Calculated properties

SrMgAl4 [P6/mmm], (10-10) surface, 12.0 Å film; optB88-vdW; work function: 4.35 eV
intermetallic Ni<sub>4</sub>AgAl<sub>5</sub>(110) [P4/mmm], d<sub>slab</sub> = 8.1 Å; r2SCAN+rVV10; work function: 4.78 eV
intermetallic Fe<sub>3</sub>Ir(100) [Pmmn], d<sub>slab</sub> = 4.0 Å; DFT (r2SCAN) (remark: doubtful); work function: 4.70 eV
scandium bismuth sulfide ScBiS<sub>2</sub> [C2/c], (010) facet, d<sub>slab</sub> = 9.1 Å; DFT (r2SCAN); work function: 4.38 eV
intermetallic Pt<sub>5</sub>In(100) [C2/m], d<sub>slab</sub> = 9.2 Å; hybrid DFT (HSE06); work function: 5.35 eV
Y4ScSb5, (100) film, about 14 Å thick ({310} on the underlying cubic axes), with Lu for the outermost Y; DFT (PBEsol); work function: 4.32 eV
intermetallic Ca<sub>5</sub>Mg<sub>4</sub>Al(101) [P4/mmm], d<sub>slab</sub> = 7.6 Å; MS0; work function: 2.84 eV
C1 Co1 Fe1 Ge2 La2(010) [Cm], d<sub>slab</sub> = 4.0 Å; TM; work function: 3.40 eV
intermetallic ScPd<sub>2</sub>Ga(10-10) [P6<sub>3</sub>/mmc], d<sub>slab</sub> = 11.1 Å; r2SCAN+D3(BJ); work function: 3.73 eV
(111)-oriented Fr2WBr6 surface [Fm-3m, cubic], 12.3 Å thick film; r2SCAN+rVV10; work function: 4.06 eV
intermetallic Zr<sub>2</sub>AgIn(110) [P4/mmm], d<sub>slab</sub> = 6.6 Å; HLE17; work function: 4.18 eV
intermetallic CoNi<sub>2</sub>, film with its surfaces parallel to the (0001) planes, approx. thickness: 12 Å, orientation: {111} (parent cubic basis), substitution: Fe for outermost Ni; MVS; work function: 5.00 eV